Calculated properties

amorphous SiO2 surface with 4.1 OH groups per nm², loss peak (mostly the bend of OH bonded to Si) in the infrared difference spectrum (after less before, reacting groups only, field normal to the surface, 20 cm-1 line width) of the step O-H* + SiH3(NiPr2) → O-SiH3* + HNiPr2, slab model with a cell area of 1.5 nm²
functional: r2SCAN+rVV10
remark: not checked against measurements; one small patch, and a learned potential made the glass; the product may have lower forms
infrared intensity lost (per cell, as that of one line of the same height): 11 km/mol